{"compound": "monoclinic HfO2", "system": "P dopant on an O site, at the O site with 3 Hf neighbors (average distance 2.08 Å), spin moment 1 μB in the +2 charge state and 0 μB in the +1 charge state, with the +1 charge state in a metastable structure", "method": "r2SCAN meta-GGA", "remark": "it has rearranged away from the named sites; one charge is never the lowest (negative U); this method missed its lab check", "(+2/+1) level relative to the valence band maximum [eV]": 1.94, "(+2/+1) level's depth below the conduction band minimum [eV]": 2.65}
{"compound": "α-Si3N4", "system": "Ag dopant on a Si site, 6c Wyckoff site, 4 N neighbors, mean distance 1.74 Å", "method": "r2SCAN with HSE06 band edges", "remark": "less sure for a partly filled d or f shell; an unsure finite-size correction; the host's gap may be too narrow", "(−2/−3) level relative to the valence band maximum [eV]": 3.67, "(−2/−3) level's depth below the conduction band minimum [eV]": 2.46}
{"compound": "zinc-blende ZnSe", "system": "interstitial Ru atom", "method": "G0W0 from r2SCAN + r2SCAN relaxation energies", "remark": "a lower state may be missing; less sure for a partly filled d or f shell; the host's gap may be too narrow; not converged with the cell's size; not checked against measurements", "(+2/+1) level relative to the valence band maximum [eV]": 1.18}
{"compound": "diamond-cubic Ge", "space_group": "Fd-3m", "system": "Ca at a substitutional site", "method": "DD-RSH-CAM", "remark": "an unsure finite-size correction; spin-orbit coupling matters here, and is left out; may be too deep; a charge may not be stable; not converged with the cell's size; a less sure level; this method missed its lab check", "acceptor ionization energy (0/−1) [eV]": 0.07, "(0/−1) level's depth below the conduction band minimum [eV]": 0.64}